Q: What does r2SCAN with half a core hole give for a random O atom in InGaZnO$_4$ (amorphous, low density, 5.24 g/cm³) (non-defective) (remark: such values missed their lab check; a learned potential made the glass)?
A: The mean O K-edge centroid energy for 64 sites (528–548 eV window, 1 eV broadening, calibrated against the experimental ZnO peak) is 538.85 eV, the O K-edge absorption centroid (528–548 eV, 1 eV broadening, calibrated to the measured ZnO peak, minimum over 64 sites) is 538.16 eV, the centroid energy E$_c$ of the O K-edge X-ray absorption spectrum (integration window 528–548 eV, 1 eV broadening, measured ZnO peak as energy calibrant, largest value for 64 sites) is 539.66 eV, the site-to-site variation (1σ) in the O K-edge XAS centroid energy across 64 sites is 0.30 eV, the centroid of the O K-edge X-ray absorption spectrum from 528 to 548 eV, broadened by 1 eV, aligned to the experimental peak of ZnO and averaged over the 6 O sites coordinated by 2 Ga and 1 Zn is 539.16 eV and the centre of gravity of the oxygen K-edge absorption spectrum over 528–548 eV, with 1 eV broadening and calibration to the measured peak of ZnO, averaged across the 3 sites with 3 Ga as bonded neighbours is 539.52 eV.